{"formula": "hexagonal Li3P", "sg": "P63/mmc", "xc": "PET-OMAD-S (machine-learned potential)", "C44 [GPa]": 23.70, "isotropic Poisson ratio (VRH)": 0.166, "longitudinal sound velocity vl (polycrystalline) [km/s]": 7.542, "polycrystalline transverse sound velocity [km/s]": 4.772, "Debye temperature derived from elastic moduli [K]": 643.5}